Simulation summary

bare Ru(0001) surface versus a methylated amorphous SiO₂ surface used to model SiOCH, with 2.8 Si-CH₃ and 1.4 OH per nm², initial uptake of tricarbonyl(2,3-dimethylbutadiene)ruthenium after the inhibitor 3-hexyne (100 Pa; a layer with a one-molecule gap in each cell wherever it stays), precursor pressure of 10 Pa / transition-state theory on r²SCAN+rVV10 (no better than guessing on published processes) (remark: this method missed its lab check on sticking probabilities; first steps on ideal surfaces, not a film's selectivity; one patch of a glass that a learned potential made; the slab may have a lower form; this approach missed its lab check on selectivity; uptake on Ru(0001) is rough; uptake on SiOCH may be too low) / log10 of the relative uptake rate on Ru(0001) versus SiOCH at 150 °C: -2.4